Computed values

MgNpS3 (P21/m) was studied in DFT-r2SCAN, where its energy above hull equals 63 meV/atom, its cohesive energy equals 4.73 eV/atom, its density equals 5.66 g/cm³ and its formation energy with spin-orbit coupling equals -1.734 eV/atom.

ordered In₁.₅Al₀.₅O₃ (R3̄, No. 148) was studied in DFT-r2SCAN, where its electron mass (in the ab plane) equals 0.25 m_e and its electron mass (along c) equals 0.26 m_e.